Simulation summary

Within rigid-ion Morse (force field), GeO8SiZr2 (space group P-4m2) is found to have a volume of 25 Å³ per atom.

Within PW91, Ru2Rh (space group C2/c) (+2.4% uniaxial strain along [001], other dimensions held) is found to have a density of states within about 0.2 eV of the Fermi level of 0.927 states/eV per atom.

CCo3Fe3Ga2 (space group P4mm) (+0.5% (001) biaxial strain) was studied in PBEsol, where its calculated band gap equals 0.0 eV.

Within LDA, KTiOSe (space group Pmm2) is found to have a calculated band gap of 0.0 eV.